Simulation summary

I41/amd TiO₂ (anatase) as a freestanding (001) slab 6 cation layers thick, 2 by 2 cell, each surface having taken up 3 H₂O for every 57 Å² | r2SCAN+rVV10 (remark: not checked against measurements) | in-plane surface stress τ in the direction of the 7.55 Å cell vector (positive in tension) 0.83 N/m | in-plane surface stress normal to the 7.55 Å lattice vector (positive = tensile) 1.26 N/m | absolute in-plane shear surface stress parallel to the 7.55 Å cell edge 0.00 N/m